cubic YScNiRh in F-43m by r²SCAN -> unscreened plasma energy of free electrons 5.72 eV, lowest plasmon 11.94 eV, plasmonic quality −ε1/ε2 at 633 nm 0.22, sunlight absorbed by an opaque piece 41 %, daylight through a 10 nm film 45 %, mean interband ε2 from 800 to 2500 nm 23
LiHfAu in P4/nmm by r²SCAN -> unscreened plasma energy of free electrons 4.65 eV, least unscreened plasma energy over polarisations 4.16 eV, lowest plasmon 12.56 eV, sunlight absorbed by an opaque piece 44 %, daylight through a 10 nm film 20 %, width of hyperbolic range 0.00 eV
TiNiAs in Pnma by r²SCAN -> unscreened plasma energy of free electrons 2.22 eV, least unscreened plasma energy over polarisations 1.92 eV, lowest plasmon 20.71 eV, sunlight absorbed by an opaque piece 47 %, daylight through a 10 nm film 24 %, width of hyperbolic range 0.00 eV
orthorhombic La2Ni9Al16 in Immm by r²SCAN -> unscreened plasma energy of free electrons 4.02 eV, least unscreened plasma energy over polarisations 2.36 eV, lowest plasmon 15.67 eV, sunlight absorbed by an opaque piece 41 %, daylight through a 10 nm film 25 %, width of hyperbolic range 0.00 eV